Compound & Space group & System & Method & Result \\
\hline
InAl$_{2}$As$_{3}$ & No. 44 & under biaxial strain of -2.4% in the (001) plane & HSE06 & volume 23.9 Å³ per atom \\
Sr2OTe & P4/nmm & on the lattice of Ba2OTe & DD-RSH-CAM+SOC & computed smallest direct gap 3.351 eV \\